{"formula": "SiGe", "sg": "Amm2", "case": "+1.5% shear strain between [100] and [001]", "xc": "r2SCAN meta-GGA", "theoretical direct band gap [eV]": 0.761}
{"formula": "Al2SrTe4", "sg": "P4/nbm", "xc": "r2SCAN meta-GGA", "theoretical direct band gap [eV]": 1.947}
{"formula": "wurtzite CdO", "sg": "P63mc", "xc": "HSE06 hybrid DFT", "theoretical direct band gap [eV]": 1.105, "experimental value": "CdO (Fm-3m): smallest direct gap = 2.26 eV (polycrystal, optical, degenerate n-type, annealed at 900 C, Burstein shifted, photocurrent spectroscopy)"}
{"formula": "Ge2HfO8Pb", "sg": "Cmm2", "xc": "HSE06 hybrid DFT", "theoretical direct band gap [eV]": 2.528}
{"formula": "Al5P2Sb3", "sg": "R3m", "case": "lattice fixed to that of Ga5P2Sb3", "xc": "HSE06 hybrid DFT", "theoretical direct band gap [eV]": 1.059}
{"formula": "AlAs3BGa", "sg": "Imm2", "xc": "DFT-LDA", "theoretical direct band gap [eV]": 0.664}
{"formula": "B4P3Sb", "sg": "P3m1", "case": "uniaxially strained by +1% along [1-100]", "xc": "BEEF-vdW", "remark": "doubtful: the gap is so narrow that the bands may be crossed or inverted", "theoretical direct band gap [eV]": 0.989}
{"formula": "tetragonal SrC2", "sg": "I4/mmm", "case": "-2.4% biaxial strain in the (110) plane", "xc": "HSE06 hybrid DFT", "theoretical direct band gap [eV]": 3.724, "strain-induced change in total energy [meV per atom]": 11.49, "average in-plane normal stress (+ tensile, − compressive) [GPa]": -4.228}
{"formula": "Cl4Cs2F2Se", "sg": "I4/mmm", "xc": "DFT (PBEsol)", "theoretical direct band gap [eV]": 2.890}
{"formula": "NaRhSe2", "sg": "R-3m", "xc": "DD-RSH-CAM", "theoretical direct band gap [eV]": 1.942}
{"formula": "In4SSe3", "sg": "R3m", "case": "under uniaxial strain of +1% in the [11-20] direction, other dimensions fixed", "xc": "RS-DDH", "theoretical direct band gap [eV]": 1.220}
{"formula": "GeO4Zr", "sg": "I4_1/a", "case": "under biaxial strain of +0.75% in the (001) plane", "xc": "DSH", "theoretical direct band gap [eV]": 7.066}
{"formula": "CdGaSbSe", "sg": "R3m", "case": "lattice fixed to that of CdGaAsSe", "xc": "HSE06 hybrid DFT", "theoretical direct band gap [eV]": 1.212}
{"formula": "In2ZnGeN4", "sg": "Pm", "xc": "SCAN+rVV10", "remark": "doubtful: the gap is so narrow that the bands may be crossed or inverted", "theoretical direct band gap [eV]": 0.065}
{"formula": "HgLiPtTa", "sg": "F-43m", "case": "lattice fixed to that of LiTaPtZn", "xc": "HSE06 hybrid DFT", "theoretical direct band gap [eV]": 1.716}
{"formula": "CaAuO2", "sg": "C2/m", "case": "on the lattice of SrAuO2", "xc": "HSE06 hybrid DFT", "theoretical direct band gap [eV]": 2.744}